| crystal | space group | system | method | remark | result |
|---|---|---|---|---|---|
| rutile (TiO$_2$) | - | Ga substitutional on Ti (GaTi) | DD-RSH-CAM | this method missed its lab check on levels | emission width at 300 K (electron capture at charge 0) 0.78 eV |
| ferroelectric orthorhombic ZrO$_2$ | - | interstitial K atom (K$_{i}$) | DD-RSH-CAM | a lower state may be missing; the carriers may be the host's own; this method missed its lab check on levels | emission width at 300 K (hole capture at charge 0) 0.71 eV |
| zinc-blende GeSi | - | La substitutional on Si (LaSi) | HSE06 hybrid DFT | not converged with the cell's size; a charge may not be stable; not checked against measurements | emission width at 300 K (electron capture at charge 0) 0.28 eV |
| In$_4$AsP$_3$ | #215 | interstitial Ti atom (Ti$_{i}$), ordered alloy | DD-RSH-CAM | a lower state may be missing; this method missed its lab check on levels | emission width at 300 K (electron capture at charge +3) 0.23 eV |
| HfZrO$_4$ | #2 | Ta substitutional on Hf (TaHf), ordered alloy | DD-RSH-CAM | this method missed its lab check on levels | emission width at 300 K (hole capture at charge 0) 0.68 eV |
| zinc-blende GaP | - | Hf substitutional on Ga (HfGa) | DD-RSH-CAM | this method missed its lab check on levels | emission width at 300 K (hole capture at charge 0) 0.21 eV |
| Zn$_2$SnO$_4$ | #91 | Pb substitutional on Zn (PbZn), Wyckoff 4c, CN = 4 (O), d$_{avg}$ = 1.99 Å | DD-RSH-CAM | - | emission width at 300 K (hole capture at charge +1) 0.71 eV |
| monoclinic Ga$_2$O$_3$ | - | Na substitutional on Ga (NaGa), Wyckoff position 4i, 6-fold coordinated by O, average bond length 1.99 Å | HSE06 hybrid DFT | - | emission width at 300 K (electron capture at charge -1) 0.69 eV |
| InAl$_7$N$_8$ | #8 | Ca substitutional on Al (CaAl), atomically ordered alloy, substitution at the 2a Wyckoff site, 4 neighbouring N atoms, average site–N distance 1.91 Å | DD-RSH-CAM | this method missed its lab check on levels | emission width at 300 K (electron capture at charge 0) 0.58 eV |
| zinc-blende ZnSe | - | P substitutional on Se (PSe) | HSE06 hybrid DFT | not checked against measurements | emission width at 300 K (electron capture at charge 0) 0.32 eV |
| α-Al$_2$O$_3$ | #167 | Y substitutional on Al (YAl) | DD-RSH-CAM | the carriers may be the host's own | emission width at 300 K (electron capture at charge +1) 0.93 eV |
| CuAu-ordered GaAlAs$_2$ | #115 | Ti substitutional on Ga (TiGa), ordered alloy | DD-RSH-CAM | this method missed its lab check on levels | emission width at 300 K (hole capture at charge -1) 0.22 eV |
| zinc-blende CdTe | F-43m | Pt on Cd's site | HSE06 hybrid DFT | - | emission width at 300 K (hole capture at charge -1) 0.26 eV |
| rutile GeO2 | P42/mnm | Ta on Ge's site | DD-RSH-CAM | this method missed its lab check on levels | emission width at 300 K (hole capture at charge 0) 0.68 eV |
| GaAl$_7$N$_8$ | #8 | Co substitutional on Ga (CoGa), ordered alloy | HSE06 hybrid DFT | this method missed its lab check on levels | emission width at 300 K (electron capture at charge 0) 0.58 eV |
| cubic CdS | #216 | P substitutional on S (PS) | DD-RSH-CAM | a charge may not be stable; this method missed its lab check on levels | emission width at 300 K (electron capture at charge 0) 0.39 eV |